First-principles data

According to LDA on PBEsol geometries, Sn randomly substituted for Al in RuAl (space group Pm-3m) (6.1 per 100 lattice sites, or 12% of the Al sites) has a Fermi-level DOS per atom of 0.77 states/(eV atom).